DFT results

amorphous HfO2 with a surface fluorine density of 6.7 nm⁻², surface Hf atom (bonded to 5 O, and to F of the adsorbate; 4.0 Å below the adsorbate-free surface's top heavy atom) beside reacted XeF2 (split into Xe (with no bond to the surface) and 2 × F (on Hf)), adsorption density 0.84 nm⁻² | PBEsol ΔSCF on r²SCAN+rVV10 geometries (remark: its lab check passed, but had no case like this; one small patch, and a learned potential made the glass; the surface is metastable, as it has a lower form; its calibration, in a metal, may not carry over; other products may be lower; less sure for a transition metal in a compound) | Hf 4f7/2 core ionization energy (relative to the vacuum level of the surface with no adsorbate, calibrated using one experimental peak): 21.94 eV